r²SCAN+rVV10 run on C6H6AgNO3S (P21/c, No. 14) finished: mean Bader charge (Ag) = 0.68 e, mean Bader charge (C) = 0.02 e, mean Bader charge (O) = -1.39 e, mean Bader charge (N) = -1.20 e, mean Bader charge (H) = 0.21 e, mean Bader charge (S) = 3.34 e